Calculated properties

[r²SCAN+rVV10] Yb2O3 in Pmma: density = 9.35 g/cm³, energy above competing phases = 104 meV/atom, cohesive energy = 6.04 eV/atom; vs experiment: Yb2O3 (Ia-3): density = 9.21 g/cm³
[GW (G0W0 from HSE06)] K2Na2TeO5 in C2, start: HSE06: calculated band gap = 5.3 eV